DFT results

[DFT-r2SCAN] Mg-Zr-Ni compound MgZr3Ni8 [R3m, #160]: average QTAIM charge of Mg = 1.55 e, average QTAIM charge of Zr = 1.46 e, average QTAIM charge of Ni = -0.74 e
[DFT-r2SCAN] Ru-Al compound RuAl3 [Cmcm, #63]: average QTAIM charge of Ru = -4.16 e, average QTAIM charge of Al = 1.39 e
[r2SCAN+U+rVV10] Fe(NH3)3F3 [P21/c]: average QTAIM charge of Fe = 2.00 e, average QTAIM charge of N = -1.25 e, average QTAIM charge of H = 0.46 e, average QTAIM charge of F = -0.78 e
[r2SCAN+U] thallium nickel protactinium oxide (Tl3Ni2PaO6) [C2/m, #12]: average QTAIM charge of Tl = 0.66 e, average QTAIM charge of Ni = 1.29 e, average QTAIM charge of Pa = 2.87 e, average QTAIM charge of O = -1.24 e
[DFT-r2SCAN] Nb2Mn3Fe [P63/mmc]: average QTAIM charge of Nb = 0.76 e, average QTAIM charge of Mn = -0.31 e, average QTAIM charge of Fe = -0.60 e
[r2SCAN+rVV10] ordered GeI0.5Cl1.5 [C2/m, #12]: average QTAIM charge of Ge = 1.06 e, average QTAIM charge of I = -0.34 e, average QTAIM charge of Cl = -0.59 e
[DFT-r2SCAN] lanthanum yttrium nitride (La5YN6) [C2/m, #12]: average QTAIM charge of La = 1.81 e, average QTAIM charge of Y = 1.98 e, average QTAIM charge of N = -1.84 e
[DFT-r2SCAN] protactinium technetium oxide (PaTcO5) [C2/c, #15]: average QTAIM charge of Pa = 3.03 e, average QTAIM charge of Tc = 2.43 e, average QTAIM charge of O = -1.09 e
[r2SCAN+rVV10] cesium thallium mercury selenide (CsTlHg2Se4) [I222, #23]: average QTAIM charge of Cs = 0.80 e, average QTAIM charge of Tl = 0.75 e, average QTAIM charge of Hg = 0.35 e, average QTAIM charge of Se = -0.56 e
[r2SCAN+rVV10] Ba2SrPt [Cmmm]: average QTAIM charge of Ba = 0.80 e, average QTAIM charge of Sr = 0.52 e, average QTAIM charge of Pt = -2.12 e
[DFT-r2SCAN] Hf-Co-In compound HfCo4In [F-43m, #216]: average QTAIM charge of Hf = 1.53 e, average QTAIM charge of Co = -0.41 e, average QTAIM charge of In = 0.12 e
[DFT-r2SCAN] Nb-Ni-Ru compound Nb2Ni2Ru [P4/mbm, #127]: average QTAIM charge of Nb = 1.29 e, average QTAIM charge of Ni = -0.90 e, average QTAIM charge of Ru = -0.78 e
[r2SCAN+rVV10] CdGe5Br12 [C2/m, #12]: average QTAIM charge of Cd = 1.08 e, average QTAIM charge of Ge = 0.99 e, average QTAIM charge of Br = -0.50 e
[DFT-r2SCAN] Sm3(BO3)S3 [P-1, #2]: average QTAIM charge of Sm = 2.08 e, average QTAIM charge of B = 2.40 e, average QTAIM charge of O = -1.56 e, average QTAIM charge of S = -1.31 e
[r2SCAN+U] Ce2Br5F2 [Cmmm]: average QTAIM charge of Ce = 2.24 e, average QTAIM charge of Br = -0.60 e, average QTAIM charge of F = -0.75 e
[DFT-r2SCAN] yttrium silver sulfide (Y5AgS4) [C2/m, #12]: average QTAIM charge of Ag = -1.90 e, average QTAIM charge of Y = 1.73 e, average QTAIM charge of S = -1.69 e
[r2SCAN+rVV10] Cs(NH3)OH [C2/m, #12]: average QTAIM charge of Cs = 0.86 e, average QTAIM charge of O = -1.32 e, average QTAIM charge of N = -1.30 e, average QTAIM charge of H = 0.44 e
[r2SCAN+rVV10] RbBBr3 [Pnnm, #58]: average QTAIM charge of Rb = 0.86 e, average QTAIM charge of B = 1.05 e, average QTAIM charge of Br = -0.64 e
[DFT-r2SCAN] La5Ir2AgIn2 [P4/mbm]: average QTAIM charge of La = 1.30 e, average QTAIM charge of Ir = -1.79 e, average QTAIM charge of Ag = -1.29 e, average QTAIM charge of In = -0.81 e
[r2SCAN+rVV10] potassium gallium telluride (K3GaTe3) [P21/c, #14]: average QTAIM charge of K = 0.80 e, average QTAIM charge of Ga = 0.68 e, average QTAIM charge of Te = -1.02 e
[r2SCAN+rVV10] ScHCl [R-3m]: average QTAIM charge of Sc = 1.64 e, average QTAIM charge of H = -0.89 e, average QTAIM charge of Cl = -0.74 e
[DFT-r2SCAN] K2ThMo3O12 [C2/c]: average QTAIM charge of K = 0.89 e, average QTAIM charge of Th = 2.89 e, average QTAIM charge of Mo = 2.73 e, average QTAIM charge of O = -1.07 e
[r2SCAN+rVV10] thallium silver telluride (TlAgTe3) [C2/c, #15]: average QTAIM charge of Tl = 0.50 e, average QTAIM charge of Ag = 0.11 e, average QTAIM charge of Te = -0.20 e
[DFT-r2SCAN] Ti-Ir-In compound Ti5Ir4In [P4/mmm, #123]: average QTAIM charge of Ti = 1.43 e, average QTAIM charge of Ir = -1.58 e, average QTAIM charge of In = -0.82 e
[DFT-r2SCAN] Ni-Cu-Al compound Ni2Cu3Al3 [P-62m, #189]: average QTAIM charge of Ni = -2.11 e, average QTAIM charge of Cu = -0.43 e, average QTAIM charge of Al = 1.84 e
[DFT-r2SCAN] Sr-Ir-Zn-Sn compound Sr2Ir3ZnSn4 [P-4m2, #115]: average QTAIM charge of Sr = 1.42 e, average QTAIM charge of Ir = -1.40 e, average QTAIM charge of Zn = 0.04 e, average QTAIM charge of Sn = 0.33 e
[r2SCAN+rVV10] Ca2Ag2BiSb [Pm]: average QTAIM charge of Ca = 1.41 e, average QTAIM charge of Ag = -0.55 e, average QTAIM charge of Bi = -0.84 e, average QTAIM charge of Sb = -0.88 e
[DFT-r2SCAN] ordered Cd0.5Zn0.5S [Pna21, #33]: average QTAIM charge of Cd = 0.94 e, average QTAIM charge of Zn = 0.97 e, average QTAIM charge of S = -0.96 e
[DFT-r2SCAN] vanadium chromium boride (VCrB2) [Amm2, #38]: average QTAIM charge of V = 1.17 e, average QTAIM charge of Cr = 0.74 e, average QTAIM charge of B = -0.95 e
[DFT-r2SCAN] tantalum vanadium gallium carbide (TaV3Ga2C2) [P3m1, #156]: average QTAIM charge of Ta = 1.24 e, average QTAIM charge of V = 1.24 e, average QTAIM charge of Ga = -0.64 e, average QTAIM charge of C = -1.84 e
[r2SCAN+rVV10] C15H11BrO [P-1, #2]: average QTAIM charge of C = 0.03 e, average QTAIM charge of H = 0.07 e, average QTAIM charge of O = -1.19 e, average QTAIM charge of Br = -0.11 e
[DFT-r2SCAN] Hf-Cu-Al compound HfCu6Al6 [Immm, #71]: average QTAIM charge of Hf = 1.30 e, average QTAIM charge of Cu = -1.17 e, average QTAIM charge of Al = 0.95 e